{"formula": "rhombohedral ordered Sn0.6Si0.3Ge0.1", "sg": "R3m, No. 160", "case": "+0.5% strain applied along the [11-20] axis", "xc": "DFT-PBEsol", "remark": "without LO-TO splitting", "highest zone-center phonon frequency [cm⁻¹]": 355}
{"formula": "orthorhombic CsRb3TeHI", "sg": "Imm2, No. 44", "case": "[100]–[010] shear strain: +1.5%", "xc": "DFT-r2SCAN", "remark": "without LO-TO splitting", "highest zone-center phonon frequency [cm⁻¹]": 712}